Computed values

LaZnPO (R-3m) was studied in r²SCAN (remark: without LO-TO splitting), where its highest Γ-point phonon frequency equals 416 cm⁻¹.
Within r²SCAN, Pt2Al3 (P-3m1) (remark: without LO-TO splitting) is found to have a highest Γ-point phonon frequency of 358 cm⁻¹.
GeI2 (R-3m) was studied in r2SCAN+rVV10 (remark: without LO-TO splitting), where its highest Γ-point phonon frequency equals 176 cm⁻¹.
Within r2SCAN+rVV10, Ge4As2Te7 (R-3m) (remark: has imaginary modes; without LO-TO splitting) is found to have a highest Γ-point phonon frequency of 190 cm⁻¹.
Within r²SCAN, SrAg5 (P6/mmm) (remark: without LO-TO splitting) is found to have a highest Γ-point phonon frequency of 183 cm⁻¹.
delta-GeS2 (I41/acd) was studied in r2SCAN+rVV10 (remark: without LO-TO splitting), where its highest Γ-point phonon frequency equals 434 cm⁻¹.
Within r2SCAN+rVV10, cubic antiperovskite K3AuO (remark: without LO-TO splitting) is found to have a highest Γ-point phonon frequency of 264 cm⁻¹.
Ba2CaSe3 (P-3m1) was studied in r2SCAN+rVV10 (remark: without LO-TO splitting), where its highest Γ-point phonon frequency equals 218 cm⁻¹.
Within r2SCAN+rVV10, CaAl6(SO4)4(OH)12 (R-3m) (remark: without LO-TO splitting) is found to have a highest Γ-point phonon frequency of 3655 cm⁻¹.
γ-MnP4 was studied in r²SCAN (remark: without LO-TO splitting), where its highest Γ-point phonon frequency equals 536 cm⁻¹.
YRu2P2 (I4/mmm) was studied in r²SCAN (remark: without LO-TO splitting), where its highest Γ-point phonon frequency equals 415 cm⁻¹.
Within r²SCAN, orthorhombic Ca2Sn (remark: without LO-TO splitting) is found to have a highest Γ-point phonon frequency of 215 cm⁻¹.
SrAg2S2 (P-3m1) was studied in r²SCAN (remark: without LO-TO splitting), where its highest Γ-point phonon frequency equals 259 cm⁻¹.
Within r2SCAN+U, MnInCrO4 (Imma) (remark: without LO-TO splitting) is found to have a highest Γ-point phonon frequency of 632 cm⁻¹.
Within r²SCAN, orthorhombic CaHfO3 (Pnma) (remark: without LO-TO splitting) is found to have a highest Γ-point phonon frequency of 794 cm⁻¹.
MnFeO(BO3) (Pnma) was studied in r2SCAN+U (remark: without LO-TO splitting), where its highest Γ-point phonon frequency equals 1366 cm⁻¹.
Ca2(BO3)Cl (P21/c) was studied in r²SCAN (remark: without LO-TO splitting), where its highest Γ-point phonon frequency equals 1347 cm⁻¹.
Within r2SCAN+U, Ba7Fe(BO3)6 (R-3) (remark: without LO-TO splitting) is found to have a highest Γ-point phonon frequency of 1251 cm⁻¹.
Within r2SCAN+rVV10, Sr3AlAs3 (Cmce) (remark: without LO-TO splitting) is found to have a highest Γ-point phonon frequency of 354 cm⁻¹.
In2AlF6 (C2/m) was studied in r²SCAN (remark: has imaginary modes; without LO-TO splitting), where its highest Γ-point phonon frequency equals 606 cm⁻¹.
Na2PtH4 (I4/mmm) was studied in r²SCAN (remark: without LO-TO splitting), where its highest Γ-point phonon frequency equals 2106 cm⁻¹.
Within r2SCAN+U, CsMn(CN)3 (Fm-3m) (remark: without LO-TO splitting) is found to have a highest Γ-point phonon frequency of 2150 cm⁻¹.
Within r2SCAN+U, MgNi2TeO6 (P21/c) (remark: without LO-TO splitting) is found to have a highest Γ-point phonon frequency of 761 cm⁻¹.
Within r²SCAN, Ca2ZnO3 (Cmc21) (remark: without LO-TO splitting) is found to have a highest Γ-point phonon frequency of 544 cm⁻¹.